- Na₃LiO₄ [Cm, No. 8]: r2SCAN density 2.299 g/cc, mean nearest-neighbor separation 1.840 Å, lattice constant a 8.642 Å, unit-cell edge length b 3.984 Å, length of lattice vector c 6.224 Å, lattice parameter β (conventional cell) 109.4 degrees
- Mg2SeS [P-4m2]: HSE06 density 2.720 g/cc, mean nearest-neighbor separation 2.490 Å, average distance between Se and its 4 nearest neighbours 2.554 Å, average distance between S and its 4 nearest neighbours 2.468 Å
- Zr₈GaCo₃ [P422, No. 89]: r2SCAN density 7.195 g/cc, mean nearest-neighbor separation 2.697 Å, lattice constant a 6.464 Å, length of lattice vector c 5.392 Å, average distance between Co and its 10 nearest neighbours 2.732 Å, average distance between Ga and its 10 nearest neighbours 2.799 Å
- Co₇Pt [Fm-3m, No. 225]: r2SCAN density 10.89 g/cc, mean nearest-neighbor separation 2.539 Å, lattice constant a 7.182 Å, average distance between Co and its 12 nearest neighbours 2.539 Å, average distance between Pt and its 12 nearest neighbours 2.539 Å
- Ca₄FeMn₂C₅ [C2/m, No. 12]: PBEsol density 3.381 g/cc, mean nearest-neighbor separation 1.901 Å, lattice constant a 11.29 Å, unit-cell edge length b 3.636 Å, length of lattice vector c 10.02 Å, lattice parameter β (conventional cell) 112.8 degrees
- K₂RbAuBr₂ [Imm2, No. 44]: HSE06 density 3.611 g/cc, mean nearest-neighbor separation 3.372 Å, average distance between Rb and its 6 nearest neighbours 3.465 Å, average distance between K and its 6 nearest neighbours 3.394 Å
- Hf4GaSi [I422]: r2SCAN density 11.78 g/cc, mean nearest-neighbor separation 2.753 Å, lattice constant a 6.619 Å, length of lattice vector c 5.225 Å, average distance between Hf and its 15 nearest neighbours 3.198 Å
- TaV₃Pd₄ [I4mm, No. 107]: r2SCAN density 10.65 g/cc, mean nearest-neighbor separation 2.601 Å, lattice constant a 4.433 Å, length of lattice vector c 12.05 Å, average distance between Ta and its 14 nearest neighbours 2.856 Å, average distance between V and its 14 nearest neighbours 2.841 Å
- HfZrIn2N4 [Imma]: r2SCAN density 9.377 g/cc, mean nearest-neighbor separation 2.279 Å, lattice constant a 4.555 Å, unit-cell edge length b 4.555 Å, length of lattice vector c 18.96 Å, average distance between Hf and its 6 nearest neighbours 2.300 Å
- BaSrPd₂Te₂ [Pc, No. 7]: HSE06 density 6.766 g/cc, mean nearest-neighbor separation 2.935 Å, lattice constant a 6.466 Å, unit-cell edge length b 6.464 Å, length of lattice vector c 8.747 Å, lattice parameter β (conventional cell) 111.5 degrees
- VSnSe₄ [P2/m, No. 10]: r²SCAN+D3(BJ) density 5.768 g/cc, mean nearest-neighbor separation 2.562 Å, average distance between Sn and its 6 nearest neighbours 2.688 Å, average distance between V and its 6 nearest neighbours 2.541 Å
- SrMgP₂O₇ [C2, No. 5]: PBEsol density 3.536 g/cc, mean nearest-neighbor separation 1.658 Å, lattice constant a 6.791 Å, unit-cell edge length b 8.678 Å, length of lattice vector c 4.602 Å, lattice parameter β (conventional cell) 98.10 degrees
- Hf2ZrTl6Ga3 [Fmmm]: PBEsol density 12.32 g/cc, mean nearest-neighbor separation 2.930 Å, lattice constant a 5.881 Å, unit-cell edge length b 9.820 Å, length of lattice vector c 17.59 Å, average distance between Zr and its 12 nearest neighbours 3.124 Å
- DyTi₂In₃Ga [Fmm2, No. 42]: PBEsol density 7.882 g/cc, mean nearest-neighbor separation 2.833 Å, lattice constant a 5.596 Å, unit-cell edge length b 9.953 Å, length of lattice vector c 10.17 Å, average distance between Ga and its 9 nearest neighbours 2.878 Å
- Ba₄Cu₃AuAs₄ [Imm2, No. 44]: r2SCAN density 6.642 g/cc, mean nearest-neighbor separation 2.810 Å, lattice constant a 4.400 Å, unit-cell edge length b 18.43 Å, length of lattice vector c 7.625 Å, average distance between Cu and its 3 nearest neighbours 2.516 Å
- LuScMnFe₃C₄ [C2, No. 5]: r2SCAN density 7.690 g/cc, mean nearest-neighbor separation 1.980 Å, lattice constant a 6.015 Å, unit-cell edge length b 8.674 Å, length of lattice vector c 5.009 Å, lattice parameter β (conventional cell) 125.9 degrees